DFT results

compound	space group	case	method	remark	result
Ba6O8Zr	Fm-3m	-	r²SCAN+D3(BJ)	-	heat of formation -3.04 eV/atom
TiV2TaC4	R3m	-	HISS	-	volume 9.5 Å3/atom
WC-type zirconium monosulfide	-	(10-10) biaxial strain, ε = +2%	GGA-PBEsol	without LO-TO splitting	ω_max(Γ) 318 cm-1
B5N4Sb	I-4	-	GFN1-xTB (tight binding)	-	orientationally averaged effective hole mass (harmonic average) 0.875 m_e; arithmetic mean of the Voigt and Reuss shear moduli 164.6 GPa; E_VRH 401.8 GPa; stiffness matrix element C11 476.6 GPa; stiffness matrix element C12 65.10 GPa
Ge2Ir3Pd3Si	Amm2	-	LAK	doubtful: it includes the strain energy of another functional's geometry	heat of formation -0.29 eV/atom
strontium disulfide	I4/mcm	-	HSE06+BSE	-	exciton binding energy (lowest direct state) 0.463 eV; refractive index at 589 nm including excitonic effects 2.455
InPd2Sr	P6_3/mmc	+1% [11-20] uniaxial strain	HSE06 hybrid DFT	-	volume 24.1 Å3/atom
rhodium(III) fluoride	R-3c	-	r2SCAN meta-GGA	-	arithmetic mean of the Voigt and Reuss shear moduli 38.97 GPa; E_VRH 98.41 GPa; stiffness matrix element C11 109.5 GPa; stiffness matrix element C12 28.91 GPa; stiffness matrix element C13 59.12 GPa; stiffness matrix element C33 120.8 GPa
SSe2TeZn4	I-42m	-	MACE-MPA-0+D3(BJ) (machine-learned potential)	-	bulk modulus B0 63 GPa
Br6GePbRb2	R-3	at a pressure of 3 GPa	DD-PBE0	-	theoretical bandgap energy 2.11 eV
C4Ca3MgN8	R-3m	-	GGA-PBEsol	-	double refraction (ne − no) 0.505
NaAg3TiS4	P-43m	-	r2SCAN meta-GGA	without LO-TO splitting	ω_max(Γ) 382 cm-1